First-principles data

With HISS, we obtain for La₂Pt₂Al [No. 71] a N(E) within ~0.2 eV of EF of 0.497 states/eV per atom.
Calculations on Sn3Pb3Si2 [P3m1] (+1% biaxial strain in the (0001) plane, other dimensions held) with MS1 yield a N(E) within ~0.2 eV of EF of 0.189 states/eV per atom, a strain energy per atom of 1.612 meV/atom and an average in-plane stress (σxx + σyy)/2 (tensile > 0) of 0.866 GPa.
With HISS, we obtain for NbWSSe₃ [No. 156] a N(E) within ~0.2 eV of EF of 0.355 states/eV per atom.
Calculations on IrCu₂ [No. 189] with LDA yield a N(E) within ~0.2 eV of EF of 0.636 states/eV per atom.
With PBEsol, we obtain for Sn₂PbSi [No. 122] (uniaxially strained by +2% along [110], zero transverse strain) a N(E) within ~0.2 eV of EF of 0.094 states/eV per atom, a strain energy per atom of 3.121 meV/atom and a tension-positive uniaxial stress of 1.532 GPa.
Calculations on TiVTaS6 [P3m1] (on the lattice of TiSnTaS6) with PBEsol yield a N(E) within ~0.2 eV of EF of 0.485 states/eV per atom, a spin polarization near the Fermi level of 42.31 % and a highest spin moment of any atom of 1.472 Bohr magnetons.
With PBEsol, we obtain for Hf₂ZrVN₄ [No. 25] (cell parameters taken from Hf₂ZrTaN₄) a N(E) within ~0.2 eV of EF of 0.472 states/eV per atom.
With PBEsol, we obtain for Au₄GeBi₂S [No. 121] (cell parameters taken from In₄GeBi₂S) a N(E) within ~0.2 eV of EF of 0.710 states/eV per atom.